r2SCAN+rVV10 gives Cs2NaInI6 (No. 225) a volume per atom of 42.8 Å³ per atom.

r²SCAN predicts that Nb4C2N (No. 139) has a volume per atom of 12.4 Å³ per atom.